In2Au6Pd in C2/m was studied in TM (remark: doubtful: it includes the strain energy of another functional's geometry), where its formation energy per atom equals -0.20 eV/atom. Fe2Si(10-10) surface in P-62m (5.6 Å thick) was studied in hybrid DFT (HSE06), where its net magnetic moment μ equals 1.76 μ_B/atom. A Ga dopant on a Pt site in a sheet of PtSe2 (on 1 of 12 sublattice sites) was studied in DFT (LDA) (remark: doubtful: it includes the strain energy of another functional's geometry), where its ΔE_sub equals -0.04 eV. Within SevenNet-0 (machine-learned potential), an As dopant on a Se site in ordered PbSe0.5Te0.5 in R3m (on 1 of 7 sublattice sites) is found to have a ΔE_sub of 1.23 eV.